First-principles data

DFT-r2SCAN gives Hf4C2Bi (space group R-3m) a number of 5d electrons per hafnium atom in filled states of 2.9, a centre of gravity of the occupied Hf 5d states with respect to the Fermi energy of -2.91 eV, a number of 2p electrons per carbon atom in filled states of 3.3, a centre of gravity of the occupied C 2p states with respect to the Fermi energy of -3.88 eV, a number of 6s electrons per bismuth atom in filled states of 1.7 and a centre of gravity of the occupied Bi 6s states with respect to the Fermi energy of -11.95 eV.
r2SCAN+U predicts that TlCeCdBr6 (space group P-31c) has a number of 4d electrons per cadmium atom in filled states of 10, a normalized first moment of the occupied Cd 4d projected density of states about the VBM of -8.07 eV, a number of 4p electrons per bromine atom in filled states of 5.5 and a normalized first moment of the occupied Br 4p projected density of states about the VBM of -2.24 eV.
r2SCAN+U gives NiIn(BO3)2 (space group P-1) a number of 3d electrons per nickel atom in filled states of 8.0, a normalized first moment of the occupied Ni 3d projected density of states about the VBM of -3.29 eV, a number of 5s electrons per indium atom in filled states of 0.5, a normalized first moment of the occupied In 5s projected density of states about the VBM of -5.81 eV, a number of 5p electrons per indium atom in filled states of 0.7 and a normalized first moment of the occupied In 5p projected density of states about the VBM of -4.29 eV.
DFT-r2SCAN predicts that Sc2NiZnC (space group P4/mmm) has a number of 3d electrons per scandium atom in filled states of 2.0, a centre of gravity of the occupied Sc 3d states with respect to the Fermi energy of -2.23 eV, a number of 3d electrons per nickel atom in filled states of 8.7, a centre of gravity of the occupied Ni 3d states with respect to the Fermi energy of -2.52 eV, a number of 3d electrons per zinc atom in filled states of 9.9 and a centre of gravity of the occupied Zn 3d states with respect to the Fermi energy of -7.41 eV.
DFT-r2SCAN gives CoSi (space group P21/c) a number of 3d electrons per cobalt atom in filled states of 8.1, a centre of gravity of the occupied Co 3d states with respect to the Fermi energy of -2.56 eV, a number of 3p electrons per silicon atom in filled states of 2.8 and a centre of gravity of the occupied Si 3p states with respect to the Fermi energy of -5.72 eV.
r2SCAN+rVV10 gives PbAl2Te4 (space group P4/nbm) a number of 5p electrons per tellurium atom in filled states of 4.4 and a normalized first moment of the occupied Te 5p projected density of states about the VBM of -2.04 eV.
r2SCAN+rVV10 gives NaAg2Np3S8 (space group R3m) a number of 4d electrons per silver atom in filled states of 9.7, a centre of gravity of the occupied Ag 4d states with respect to the Fermi energy of -3.58 eV, a number of 6d electrons per neptunium atom in filled states of 2.3, a number of 5f electrons per neptunium atom in filled states of 3.9, a centre of gravity of the occupied Np 5f states with respect to the Fermi energy of -1.02 eV and a number of 3p electrons per sulfur atom in filled states of 4.6.
r2SCAN+U gives cubic perovskite BaNpO3 a number of 5p electrons per barium atom in filled states of 5.9, a normalized first moment of the occupied Ba 5p projected density of states about the VBM of -13.41 eV, a number of 6d electrons per neptunium atom in filled states of 1.5, a normalized first moment of the occupied Np 6d projected density of states about the VBM of -4.24 eV, a number of 5f electrons per neptunium atom in filled states of 3.8 and a normalized first moment of the occupied Np 5f projected density of states about the VBM of -0.94 eV.
r2SCAN+U gives CoPtAsO6 (space group P-31c) a number of 4p electrons per arsenic atom in filled states of 1.1, a centre of gravity of the occupied As 4p states with respect to the Fermi energy of -6.34 eV, a number of 2p electrons per oxygen atom in filled states of 4.9 and a centre of gravity of the occupied O 2p states with respect to the Fermi energy of -3.79 eV.
DFT-r2SCAN predicts that CrMn2GaC (space group P4/mmm) has a number of 4p electrons per gallium atom in filled states of 2.6, a centre of gravity of the occupied Ga 4p states with respect to the Fermi energy of -3.13 eV, a number of 2p electrons per carbon atom in filled states of 3.5 and a centre of gravity of the occupied C 2p states with respect to the Fermi energy of -4.67 eV.
DFT-r2SCAN predicts that Ag5Zn4Sn (space group P4/mmm) has a number of 4d electrons per silver atom in filled states of 9.9, a centre of gravity of the occupied Ag 4d states with respect to the Fermi energy of -5.31 eV, a number of 3d electrons per zinc atom in filled states of 10, a centre of gravity of the occupied Zn 3d states with respect to the Fermi energy of -7.82 eV, a number of 5s electrons per tin atom in filled states of 1.6 and a centre of gravity of the occupied Sn 5s states with respect to the Fermi energy of -7.06 eV.
r2SCAN+U predicts that Mn2ZrNbO8 (space group Cmmm) has a number of 2p electrons per oxygen atom in filled states of 4.9 and a centre of gravity of the occupied O 2p states with respect to the Fermi energy of -3.94 eV.
DFT-r2SCAN predicts that Lu2GaSbO7 (space group Imma) has a number of 5d electrons per lutetium atom in filled states of 1.1, a normalized first moment of the occupied Lu 5d projected density of states about the VBM of -3.22 eV, a number of 4f electrons per lutetium atom in filled states of 14, a normalized first moment of the occupied Lu 4f projected density of states about the VBM of -2.52 eV, a number of 4s electrons per gallium atom in filled states of 0.5 and a normalized first moment of the occupied Ga 4s projected density of states about the VBM of -5.49 eV.
DFT-r2SCAN predicts that RbDy(SeO4)2 (space group P-3) has a number of 2p electrons per oxygen atom in filled states of 4.9 and a normalized first moment of the occupied O 2p projected density of states about the VBM of -1.86 eV.
DFT-r2SCAN gives RbAm(NH2)3 (space group C2/c) a number of 4p electrons per rubidium atom in filled states of 5.9, a centre of gravity of the occupied Rb 4p states with respect to the Fermi energy of -13.82 eV, a number of 6d electrons per americium atom in filled states of 1.0, a centre of gravity of the occupied Am 6d states with respect to the Fermi energy of -5.27 eV, a number of 5f electrons per americium atom in filled states of 6.8 and a centre of gravity of the occupied Am 5f states with respect to the Fermi energy of -0.52 eV.
DFT-r2SCAN predicts that Li2ZnGeO4 (space group Pc) has a number of 2p electrons per oxygen atom in filled states of 5.2 and a normalized first moment of the occupied O 2p projected density of states about the VBM of -1.97 eV.